First-principles data

The (010) face of monoclinic K2W2O7 (space group P21/c) (13.7 Å slab) was studied in HSE12s, where its calculated band gap E_g equals 3.87 eV.

Within GGA-PBEsol, orthorhombic HgGeSe (space group Pmn21) is found to have a volume of 24.7 Å3/atom.

The point defect V_In^0 in trigonal InGa2Al3P6 (space group P3m1) (48 atoms per supercell) was studied in PBEsol+D3(BJ) (remark: doubtful), where its calculated largest eigenvalue gap in the neighborhood of the Fermi level equals 0.643 eV.

Within r²SCAN, the (110) face of tetragonal Sc2ZrPd (space group P4/mmm) (4.6 Å slab) is found to have a specific surface energy of 1.27 J/m².

Within r²SCAN, a neutral Te-on-Se antisite in a sheet of Te2As2Se (60-atom cell) is found to have a valence band maximum below the vacuum level of 5.01 eV.

Within HSE, a nanosheet of Sn3Se3S is found to have a valence band maximum below the vacuum level of 5.20 eV.

Within r²SCAN, a sheet of TaGaOCl4 (space group C2) (2 layers) is found to have a valence band maximum below the vacuum level of 7.14 eV.

The (10-10) face of hexagonal NbV2 (space group P63/mmc) (8.7 Å slab) was studied in WC, where its density of states N(E) averaged over approximately E_F ± 0.2 eV equals 1.209 states/eV per atom.

Within GGA-PBEsol, the (001) surface of Ag2PO4 (space group Fddd) (8.9 Å film) is found to have an average nearest-neighbor distance ⟨d_NN⟩ of 1.707 Å, a distance between the top and bottom atomic planes of the slab of 7.969 Å and a shortest interatomic distance d_min of 1.538 Å.

Within HSE, the point defect v_V^0 (site 1 of 2) in tetragonal V3W5 (space group P4/mmm) (32 atoms per supercell) is found to have a density of states N(E) averaged over approximately E_F ± 0.4 eV of 0.554 states/eV per atom.

The point defect Zn_Pt (next to 2 Pt, 4 Si, 4 Ti and 2 Zr) in orthorhombic ZrTiPt2Si2 (space group Pmc21) (1 in every 8 substituted) was studied in OFR2, where its density of states N(E) averaged over approximately E_F ± 0.4 eV equals 0.444 states/eV per atom.

The (001) face of orthorhombic LaRhSn2 (space group Cmcm) (9.2 Å slab) was studied in OFR2, where its calculated band gap E_g equals 0.00 eV.

The point defect Rh_Ir in cubic IrPt3 (space group Pm-3m) (1 in every 8 substituted) was studied in r²SCAN, where its substitutional energy equals -0.44 eV.

The (001) face of monoclinic CaMgF4 (space group C2/c) (7.8 Å slab) was studied in GAM (remark: doubtful: it includes the strain energy of another functional's geometry), where its specific surface energy equals 0.62 J/m².

tetragonal Co8Pt (space group I4/mmm) was studied in GGA-PBEsol, where its density of states N(E) averaged over approximately E_F ± 0.4 eV equals 1.098 states/eV per atom, its spin polarisation of the electronic states near the Fermi level equals -58.10 % and its largest on-site spin moment equals 1.731 μB.

In experiments on undoped CaF2 (Fm-3m), the band gap is 12.5 eV. Within evGW0@r2SCAN, the point defect Ba_Ca in PbCl2-type CaF2 (dopant: Ba, 12.5%) is found to have a calculated largest eigenvalue gap in the neighborhood of the Fermi level of 11.31 eV and a calculated HOMO-LUMO gap of 11.31 eV.

cubic VWMoRu (space group F-43m) was studied in MS1, where its density of states N(E) averaged over approximately E_F ± 0.2 eV equals 0.912 states/eV per atom and its mean magnitude of the group velocity on the Fermi surface equals 3.626 10⁵ m/s.

Within PET-OMat-S (machine-learned potential), orthorhombic BaSrNiH4 (space group Cmcm) is found to have a Voigt–Reuss–Hill shear modulus of 16.61 GPa, a polycrystalline Young's modulus (Hill) of 42.34 GPa, a highest Gamma-point phonon wavenumber of the calculated cell of 1723 cm⁻¹, an energy of mixing ΔE_mix (reference states: Sr2NiH4 and Ba2NiH4, both in space group I4/mmm) of 9.927 meV per atom, a VRH Poisson's ratio of 0.274 and a polycrystalline P-wave velocity of 3.557 km s⁻¹.

Within PET-OMat-S (machine-learned potential), Fe substituting for Ti in ZrTiTe4 (space group P2/m) (1 in 4) (remark: doubtful: it includes the strain energy of another functional's geometry) is found to have a substitutional energy of 2.61 eV.

Within HISS, the (010) face of anticotunnite Li2S (9.4 Å slab) is found to have a calculated E_g (direct) of 4.475 eV.

Within mBEEF, the point defect Ti_i^0 in monoclinic Ti4CuSi4 (space group C2/m) (27 atoms per supercell) is found to have a density of states N(E) averaged over approximately E_F ± 0.4 eV of 0.489 states/eV per atom.

Within HSE, the (100) face of tetragonal Ba2TbNbO6 (space group I4/m) (11.9 Å slab) is found to have a total magnetic moment per atom of 0.60 μB/atom.

Within r2SCAN+rVV10, the point defect V_Rh^0 (8-fold site) in tetragonal Ru2Rh3CoAl6 (space group I4/mmm) (24 atoms per supercell) is found to have a density of states N(E) averaged over approximately E_F ± 0.4 eV of 0.299 states/eV per atom.

tetragonal TiAg2 (space group P4/nmm) was studied in r²SCAN, where its calculated band gap E_g equals 0.00 eV.

Within MS2, tetragonal Cs2AgBiI2Br4 (space group I4/mmm) (remark: doubtful: it includes the strain energy of another functional's geometry) is found to have an energy of mixing ΔE_mix (reference states: Cs2AgBiBr6 and Cs2AgBiI6, both in space group Fm-3m) of 6.956 meV per atom.

The (100) face of triclinic KHSe3 (space group P-1) (6.3 Å slab) was studied in GGA-PBEsol, where its valence band maximum below the vacuum level equals 4.50 eV.

Within HSE, the point defect K_Hf (13-fold site) in tetragonal Hf3Te2 (space group I4/mmm) (1 in every 15 substituted) is found to have a density of states N(E) averaged over approximately E_F ± 0.4 eV of 0.351 states/eV per atom.

A neutral Sc vacancy in ScTaFe4 (space group F-43m) (24-atom cell, from the pure elements) was studied in r²SCAN, where its defect formation enthalpy ΔH_f equals 3.76 eV.

monoclinic W4Se5Te3 (space group Cm) was studied in rev-vdW-DF2, where its calculated largest eigenvalue gap in the neighborhood of the Fermi level equals 0.859 eV and its calculated HOMO-LUMO gap equals 0.859 eV.

cubic CeSn3S8 (space group Pm-3m) was studied in MS1, where its volume equals 22.7 Å3/atom.

Within r²SCAN, the (010) face of MoPt2-type WPt2 (3.9 Å slab) is found to have a specific surface energy of 2.75 J/m².

Hf2Rh (space group Fd-3m) was studied in HISS, where its density of states N(E) averaged over approximately E_F ± 0.4 eV equals 0.630 states/eV per atom.